We ran HSE06 on rhombohedral Ca2 Ga1 Mg3 (R$\bar{3}$m, #166) and found that its C$_{33}$ is 70.98 GPa, its C$_{44}$ is 23.08 GPa and its polycrystalline Poisson's ratio ν (Hill average) is 0.226.

We ran r2SCAN on the (0001) surface plane of hexagonal Co3 Pd1 (P6$_3$/mmc, #194) (8.2 Å slab) and found that its surface energy per unit area is 2.03 J m⁻².

When the $\mathrm{In_{Al}}$ defect (next to 6 Ca and 3 Mg) in hexagonal Al1 Ca1 Mg1 (P$\bar{6}$2m, #189) (1 of 9 replaced) is calculated with HSE06, the energy of substitution is -0.60 eV.

When the neutral $\mathrm{V_{Mg}}$ defect (site 1 of 2) in rhombohedral Cd2 Mg2 O7 Zn3 (R3m, #160) (supercell size: 42 atoms, reference: pure elements) is calculated with r2SCAN, the ΔE$_f$ is 8.66 eV.